First-principles data

Calculations on calcium gold antimonide (Ca₂AuSb) [Fm3̄m] with r2SCAN meta-GGA yield a formation energy of -1.02 eV per atom. Calculations on InAl4Sb5 [Imm2] with r2SCAN+SOC (remark: doubtful: it includes the strain energy of another functional's geometry) yield a formation energy of -0.26 eV per atom.